Calculated properties

Within r2SCAN+rVV10, the etch step (*Si)3SiH + Br(g) → (*Si)3Si• + HBr(g) (Br• taking H) on (111) surface of silicon with every outermost atom terminated by a single hydrogen atom (supercell cross-section 1.15 nm²) (remark: its k-points omit Γ, so the gap may be too wide; the saddle may be that of another motion) is found to have a computed thin-slab bandgap (transition state, surface states included) of 0.74 eV.
the reaction HI* → H* + I* on Ru(0001) precovered with 1.9 (MeCp) per nm² (cell cross-section 1.59 nm^2) was studied in optB88-vdW//rev-vdW-DF2 (remark: not checked against measurements), where its Δ_rE for separately adsorbed species equals -2.34 eV.
Within HISS, interstitial Zr in monoclinic zirconium dioxide (M_tot = 1 μ_B at q = +3, M_tot = 0 μ_B at q = +2) (remark: the host also self-traps holes; such values missed their lab check) is found to have a vertical emission energy for radiative hole capture at charge state +2 of 3.55 eV and a vertical photoionisation energy for hole release from charge state +3 of 5.16 eV.
Within rev-vdW-DF2//r2SCAN+rVV10, the etch step HF(g) → F (on 3 Zn) + H (on 1 O), with the surface's O-Zn parted (HF splitting its H-F bond, starting over Zn and O) on wurtzite-structure ZnO(10-10) fluorinated with 11.9 F/nm² (supercell cross-section 1.34 nm²) (remark: not checked against measurements; other bonds change too; the surface is metastable, as it has a lower form) is found to have a ΔE of the same dissociation, separated reactants to lowest-energy product found, bonding not necessarily as in the equation of -0.90 eV.
An O atom (bonded to 1 In and 2 Ga; 3.93 Å from the defect) at interstitial H (charge -1; as H on metal; nearest metals Ga at 1.6 Å, Ga at 2.3 Å, Ga at 2.5 Å, Ga at 2.7 Å and Ga at 3.0 Å) in amorphous In-Ga-Zn oxide (In:Ga:Zn = 2:3:1) was studied in LAK on r2SCAN geometries (remark: such values missed their lab check; a learned potential made the glass; usually not the lowest form at this charge), where its ¹⁷O C_Q equals 4.49 MHz.
Within r²SCAN, a Cl-on-C substitution complexed with a B-on-C substitution in 4H-silicon carbide in P63mc (polytype 4H, defect charge -1, local symmetry C1) is found to have an average distance between the defect B atom and 4 neighboring Si atoms of 1.897 Å and a total spin moment m_spin of 1 μ_B.
V adatom on θ-TaN(0001) with 1 ML NH at the next N sites was studied in transition-state theory on r2SCAN+rVV10 with rev-vdW-DF2's prefactor (remark: this method missed its lab check on barriers; the program warned about an electronic state; the slab's magnetism may be an artefact; an idealized termination), where its adatom hop rate per path along the easy diffusion direction at 25 °C equals 3.5e-12 s⁻¹, its adatom hop rate per path along the easy diffusion direction at 100 °C equals 2.9e-07 s⁻¹, its adatom hop rate per path along the easy diffusion direction at 250 °C equals 0.12 s⁻¹ and its adatom hop rate per path along the easy diffusion direction at 400 °C equals 160 s⁻¹.
A Ti-on-Hf substitution in ferroelectric orthorhombic hafnia (charge +2, spin 1, about C1 symmetry, nucleus: Hf with 7 O at 2.02 to 2.28 Å, 2.28 Å from the atom with the most spin) was studied in PBEsol on HSE06 geometries (remark: a lower, rearranged state exists; the electron may be partly the host's own), where its net unpaired spin inside the atomic Voronoi polyhedron equals -0.009 electrons.
Within binary-encounter-Bethe (BEB) theory on G0W0 levels//ωB97X-D3(BJ), gaseous In(vinyl) (name: vinylindium) (remark: not checked against measurements) is found to have a Maxwellian-averaged ionization rate coefficient at an electron temperature of 2 eV of 7.7e-16 m³/s, a Maxwellian-averaged ionization rate coefficient at an electron temperature of 3 eV of 4.4e-15 m³/s, a Maxwellian-averaged ionization rate coefficient at an electron temperature of 5 eV of 2.1e-14 m³/s and a Maxwellian-averaged ionization rate coefficient at an electron temperature of 10 eV of 8.6e-14 m³/s.
Within r2SCAN on r2SCAN+rVV10 geometries, a T-phase (P42/nmc) ZrO2 (101) film with 6 layers of metal ions and vacuum on both sides (Miller indices based on a 3.6 × 3.6 × 5.2 Å unit cell, unpassivated, 1 Zn_Zr + 1 V_O per 45 Å² cell, Zn in the first subsurface cation layer) (remark: the same calculation in r2SCAN+rVV10 missed its lab check; the doped film is only metastable with the dopants in the middle; includes a rearrangement of a face with the dopants in the middle) is found to have a segregation energy relative to the film midplane, with E_seg < 0 meaning segregation is favourable of -1.078 eV per Zn.
A Bi-on-Ti substitution in anatase titanium dioxide (charge 0, spin 1/2, about D2d symmetry, nucleus: O with 2 Ti at 1.97 to 1.99 Å and 1 Bi at 2.18 Å, 2.18 Å from the atom with the most spin, mean of 2 alike) was studied in HSE06 (remark: this charge is never the stable one), where its p-projected spin magnetization within the atom's PAW sphere equals 0.095 electrons.
A La-on-Al substitution complexed with a C-on-Al substitution in α-aluminum oxide (charge -2, spin 1/2, about C1 symmetry, nucleus: Al with 6 O at 1.78 to 2.05 Å, 2.8 Å from the atom with the most spin) was studied in r2SCAN on HSE06 geometries, where its ²⁷Al C_Q equals -4.62 MHz and its net unpaired spin inside the atomic Voronoi polyhedron equals 0.011 electrons.
Within r²SCAN, O vacancy with 2 added F atoms near the monoclinic HfO2(001)/amorphous SiO2 interface (within monoclinic HfO2, 0.7 Å away from interface no. 1) (remark: one site in one model; not checked against measurements) is found to have a binding energy (positive if bound) relative to 2 separate atoms of interstitial F 3.4 Å into the monoclinic HfO2 (Fermi level at mid-gap of monoclinic HfO2) of 4.66 eV and a binding energy (positive if bound) relative to 2 separate atoms of interstitial F 3.4 Å into the monoclinic HfO2 (Fermi level at the CBM of monoclinic HfO2) of 2.42 eV.
Within r2SCAN+rVV10, one H2 molecule in amorphous GeSe (at one cell's bottleneck, in a ring of 11 Ge and 5 Se atoms, centred 2.08 Å from the nearest atom of the undisturbed glass, closest contact H to Se 2.41 Å) (remark: not checked against measurements; a learned potential made the glass) is found to have a percolation barrier for permeation through the glass, measured from the free gas of 0.74 eV, a percolation barrier for diffusion through the glass, measured from the deepest site of 0.75 eV and a zero-point energy correction to the permeation barrier of 0.10 eV.
Within RPBE, a Se monovacancy complexed with a P-on-Se substitution in 2H-tungsten diselenide (2H polytype, at the measured lattice, charge -1, C1 symmetry, local vibrational mode: the 2nd highest of 3) is found to have a harmonic frequency of 342 cm-1.
An Y-on-Ti substitution in titanium disilicide in Cmcm was studied in r²SCAN, where its q_Bader(Y) equals 1.33 e, its Y magnetic moment equals 0 μ_B, its relaxation volume equals 15.0 Å³, its shortest yttrium-silicon distance equals 2.68 Å and its shortest yttrium-titanium distance equals 3.30 Å.